Simulation summary

Crystal	Symmetry	System	Theory	Remark	Result
Co<sub>2</sub>Pd<sub>2</sub>Cu	I4mm	-	hybrid DFT (HSE06)	doubtful: it includes the strain energy of another functional's geometry	enthalpy of formation -0.1 eV per atom
Ru<sub>4</sub>Rh<sub>2</sub>NiAl<sub>7</sub>	C2/m	external pressure of 12 GPa	HISS	-	calculated energy band gap 0.0 eV
BaYSb	I4/mmm	-	PET-MAD-S 1.6 (machine-learned potential)	without LO-TO splitting	highest phonon wavenumber at q = 0 (without LO–TO splitting) 161 cm^-1
Cu2Ag3Sn	Cmmm	-	PET-OMAD-S (machine-learned potential)	doubtful: it relaxed to a cell whose proportions differ from the given one's by over 8%	mean atomic volume 16 A^3/atom